Simulation summary

RbNa5As2 [Immm], biaxially strained by +1% in the (010) plane by mBJ -> computed band gap 0.89 eV
Sn2SeTe, isolated sheet, biaxial strain ε_∥ = +1.2% by HSE -> computed band gap 1.00 eV
W5Al2C3 [R-3m], under 15 GPa pressure by r²SCAN -> computed band gap 0.00 eV
C4H4As8 [P21/c], under 4 GPa pressure by mTASK -> computed band gap 0.00 eV
Mg3TeSe2 [Immm], +1% biaxial strain in the (010) plane by GGA-PBEsol -> computed band gap 0.77 eV
Sc2AlNbO7 [C2/m], C2/m order with 100% unlike pairs by GGA-PBEsol -> computed band gap 3.78 eV
C14H8Se2 [P21/c], biaxially strained by +1% in the (100) plane by evGW@r²SCAN -> computed band gap 4.64 eV
Cr2S2ClI [Pmm2] by r²SCANh -> computed band gap 1.35 eV